DFT results

Within HSEsol, Cs16CaHg7I8Br24 [Cm] is found to have an enthalpy of formation of -1.42 eV atom⁻¹.
Within r2SCAN, BiYO$_3$ [Cc] is found to have an enthalpy of formation of -2.54 eV atom⁻¹.
Within r2SCAN+rVV10, Ta$_5$S$_2$ [I4/mmm] is found to have an enthalpy of formation of -0.61 eV atom⁻¹.
Within r2SCAN+rVV10, NbInO$_3$ [R$\bar{3}$] is found to have an enthalpy of formation of -2.31 eV atom⁻¹.